First-principles data

r2SCAN+D3(BJ)-ATM predicts that a neutral native Tl interstitial in BaTlO6I (space group P312, #149) (relative to the pure elements, supercell of 27 atoms) has a ΔEf of 1.26 eV.

r2SCAN meta-GGA predicts that a neutral N vacancy (site 1 of 3) in BaFeN3 (space group P-1, #2) (relative to the pure elements, supercell of 30 atoms) (remark: doubtful: it includes the strain energy of another functional's geometry) has a ΔEf of 0.10 eV.

r2SCAN+rVV10 predicts that a neutral Co vacancy in Sc5Co2As (space group Fmmm, #69) (relative to the pure elements, supercell of 32 atoms) has a ΔEf of 0.79 eV.

SG4 gives a neutral Rb vacancy in RbMgAuTe2 (space group C2/m, #12) (relative to the pure elements, supercell of 30 atoms) (remark: doubtful: it includes the strain energy of another functional's geometry) a ΔEf of 2.66 eV.

LAK predicts that a neutral Au vacancy (next to 6 Sb) in Au4GeSb3 (space group Pm-3m, #221) (relative to the pure elements, supercell of 32 atoms) (remark: doubtful: it includes the strain energy of another functional's geometry) has a ΔEf of 0.05 eV.

r2SCAN meta-GGA predicts that a neutral Pd vacancy (next to 2 Mg, 2 Mo and 8 Pd) in MgMoPd6 (space group P4/mmm) (32-atom cell, from the pure elements) has a ΔEf of 1.90 eV.

r2SCAN+rVV10 predicts that a neutral Rh-on-Co antisite (next to 8 Co and 4 Pt) in RhCo5Pt2 (space group I4/mmm) (32-atom cell, from the pure elements) (remark: doubtful: it includes the strain energy of another functional's geometry) has a ΔEf of 0.02 eV.

MACE-MPA-0 (machine-learned potential) gives a neutral Se vacancy (site 1 of 3) in Hf2Se3Te (space group C2/m, #12) (relative to the pure elements, supercell of 24 atoms) (remark: doubtful: it includes the strain energy of another functional's geometry) a ΔEf of 3.10 eV.

r2SCAN meta-GGA predicts that a neutral Hf vacancy in HfTi2Ge2 (space group P4/mbm, #127) (relative to the pure elements, supercell of 30 atoms) has a ΔEf of 3.13 eV.

r2SCAN meta-GGA gives a neutral native I interstitial in Cs3MnI5 (space group I4/mcm, #140) (relative to the pure elements, supercell of 36 atoms) a ΔEf of 0.52 eV.

HSE06 hybrid DFT predicts that a neutral La antisite on the Ta site in LaTa2Ir2 (space group I4/mmm, #139) (relative to the pure elements, supercell of 25 atoms) (remark: doubtful: it includes the strain energy of another functional's geometry) has a ΔEf of 1.26 eV.

DFT-LDA gives a neutral Rb vacancy in vacancy-ordered double perovskite Rb2ZrCl6 (space group Fm-3m) (36-atom cell, from the pure elements) (remark: doubtful: it includes the strain energy of another functional's geometry) a ΔEf of 5.64 eV.

r2SCAN+D3(BJ)-ATM gives a neutral Pt vacancy (site 1 of 2) in HfPt4Se10 (space group P-3m1, #164) (relative to the pure elements, supercell of 45 atoms) (remark: doubtful: it includes the strain energy of another functional's geometry) a ΔEf of 3.56 eV.

rev-vdW-DF2 gives a neutral Ni antisite on the Pt site in La3Pt2NiIn3 (space group P31m, #157) (relative to the pure elements, supercell of 27 atoms) (remark: doubtful: it includes the strain energy of another functional's geometry) a ΔEf of 1.63 eV.

SevenNet-l3i5 (machine-learned potential) predicts that a neutral As antisite on the Ga site (next to 3 P and 1 Sb) in Ga4PAsSb2 (space group R3m, #160) (relative to the pure elements, supercell of 32 atoms) has a ΔEf of 1.44 eV.

AM05 predicts that a neutral Ti antisite on the Cu site (next to 4 Co, 4 Cu and 6 Ti) in Ti4CoCu3 (space group I4mm, #107) (relative to the pure elements, supercell of 32 atoms) (remark: doubtful: it includes the strain energy of another functional's geometry) has a ΔEf of 0.69 eV.

r2SCAN meta-GGA predicts that a neutral Ga antisite on the Al site in InGa3Al2P6 (space group C222, #21) (relative to the pure elements, supercell of 24 atoms) has a ΔEf of 0.46 eV.

r2SCAN+SOC predicts that a neutral Al vacancy (site 2 of 5) in Pt3Cu2Al10 (space group C2/m, #12) (relative to the pure elements, supercell of 45 atoms) (remark: doubtful: it includes the strain energy of another functional's geometry) has a ΔEf of 2.39 eV.

HSE06 hybrid DFT predicts that neutral interstitial Ne in K2SiAs2 (space group Ibam, #72) (relative to the pure elements, supercell of 30 atoms) (remark: doubtful: it includes the strain energy of another functional's geometry) has a ΔEf of 0.57 eV.

DFT-LDA gives a neutral Ag antisite on the Pd site in Ca4PdAg (space group P4/mmm, #123) (relative to the pure elements, supercell of 24 atoms) a ΔEf of 1.22 eV.

GGA-PBEsol gives neutral interstitial C in IrCu8 (space group I4/mmm, #139) (Ir-rich environment, 27 atoms per supercell) a ΔEf of 0.80 eV.

r2SCAN+D4 predicts that a neutral Al antisite on the Sb site in In3AlAs3Sb (space group Pmm2, #25) (relative to the pure elements, supercell of 32 atoms) has a ΔEf of 2.64 eV.

TM gives neutral interstitial H in Ge5Te6 (space group C2/m, #12) (Ge-rich environment, 33 atoms per supercell) (remark: doubtful: it includes the strain energy of another functional's geometry) a ΔEf of 0.27 eV.

HSE06 hybrid DFT predicts that a neutral Mn vacancy (site 1 of 2) in alpha-manganic oxide (space group Ia-3, #206) (O-rich environment, 40 atoms per supercell) (remark: doubtful: it includes the strain energy of another functional's geometry) has a ΔEf of -0.82 eV.